Simulation summary

- CdP2 (cadmium diphosphide) [No. 160]: RPA@r²SCAN ΔEf 0.10 eV atom⁻¹
- InAu2Sb [No. 123]: HSE06 (remark: doubtful: it includes the strain energy of another functional's geometry) ΔEf -0.07 eV atom⁻¹